Ba2YWO6 [P42/m]; r2SCAN+U and HSE06; static dielectric constant 29.1
Ti₂SrO₅ [Cmcm]; DFT (r2SCAN); static dielectric constant 65.8